Formula  Symmetry  System  Functional  Remark  Result
3C-SiC  F-43m, cubic  manganese on the silicon site (Mn_{Si}), 3C polytype, charge 0, spin 3/2, about Cs symmetry, nucleus: Si with 4 C at 1.85 to 1.89 Å, 3.13 Å from the atom with the most spin  DD-PBE0 on HSE06 geometries  -  Voronoi spin population of the atom 0.025 electrons
monoclinic HfO2  -  lutetium-copper pair (Lu_{Hf}–Cu_{i}), charge -1, spin 1/2, about C1 symmetry, nucleus: Hf with 7 O at 2.03 to 2.28 Å, 4.31 Å from the atom with the most spin  PBEsol on HSE06 geometries  this charge is never the stable one  Voronoi spin population of the atom 0.024 electrons
zinc-blende GaP  F-43m  Os on Ga's site, charge 0, spin 1/2, about C3v symmetry, nucleus: P with 4 Ga at 2.36 Å, 6.0 Å from the atom with the most spin, mean of 3 alike  r²SCAN on HSE06 geometries  -  Voronoi spin population of the atom 0.022 electrons
antiferrodistortive SrTiO3  -  osmium on the titanium site (Os_{Ti}), charge +3, spin 1/2, about C1 symmetry, nucleus: Os with 6 O at 1.82 to 1.89 Å, part of the defect and with the most spin  PBEsol on HSE06 geometries  some of the distortion may be the host's own  Voronoi spin population of the atom 0.503 electrons
HfSiO4  I41/amd  B on Si's site next to P on Si's site, charge +1, spin 1/2, about Cs symmetry, nucleus: Hf with 8 O at 2.07 to 2.34 Å, 3.91 Å from the atom with the most spin  DD-PBE0 on HSE06 geometries  -  Voronoi spin population of the atom 0.000 electrons
AlN  -  sulfur-zinc pair (S_{N}–Zn_{Al}), charge +1, spin 1/2, about Cs symmetry, nucleus: Zn with 3 N at 1.91 to 2.14 Å and 1 S at 2.23 Å, part of the defect, 2.14 Å from the atom with the most spin  PBEsol on HSE06 geometries  -  Voronoi spin population of the atom 0.054 electrons
InP  -  arsenic on the indium site (As_{In}), charge +1, spin 1/2, about Td symmetry, nucleus: P with 1 As at 2.47 Å and 3 In at 2.60 Å, with the most spin, mean of 4 alike  HSE06  -  Voronoi spin population of the atom 0.177 electrons; PAW-sphere s spin population of the atom 0.013 electrons; p-orbital spin population in the atom's PAW sphere 0.088 electrons
HfZrO4  Pc, monoclinic  fluorine-lanthanum pair (F_{O}–La_{Zr}), polar orthorhombic phase, Hf and Zr in alternate (001) planes, charge -1, spin 1/2, on the O site with 1 Hf and 2 Zr at a mean 2.11 Å, about C1 symmetry, nucleus: F with 1 Zr at 2.17 Å, 1 Hf at 2.18 Å and 1 La at 2.45 Å, part of the defect, 2.17 Å from the atom with the most spin  r²SCAN on HSE06 geometries  this charge is never the stable one  Voronoi spin population of the atom 0.020 electrons
monoclinic ZrO2  -  nitrogen-yttrium pair (N_{O}–Y_{Zr}), charge +1, spin 1/2, on the O site with 3 Zr at a mean 2.09 Å, about C1 symmetry, nucleus: Y with 6 O at 2.17 to 2.32 Å and 1 N at 3.02 Å, part of the defect, 3.02 Å from the atom with the most spin  r²SCAN on HSE06 geometries  -  Voronoi spin population of the atom -0.001 electrons
sapphire (Al2O3)  -  silicon-zirconium pair (Si_{Al}–Zr_{Al}), charge -1, spin 1/2, about C1 symmetry, nucleus: Si with 3 O at 1.74 to 1.76 Å, part of the defect, 2.5 Å from the atom with the most spin  PBEsol on HSE06 geometries  this charge is never the stable one  Voronoi spin population of the atom 0.020 electrons
A-type La2O3  -  hafnium-vacancy pair (Hf_{La}–V_{La}), charge -1, spin 1/2, about C1 symmetry, nucleus: La with 8 O at 2.38 to 2.89 Å, 2.79 Å from the atom with the most spin  DD-PBE0 on HSE06 geometries  this charge is never the stable one; not fully relaxed  Voronoi spin population of the atom -0.009 electrons
GaAs  -  oxygen-hydrogen pair (O_{As}–H_{i}), charge +1, spin 1/2, about Cs symmetry, nucleus: Ga with 1 H at 2.26 Å and 3 As at 2.43 to 2.45 Å, with the most spin  DD-PBE0 on HSE06 geometries  this charge is never the stable one  Voronoi spin population of the atom 0.276 electrons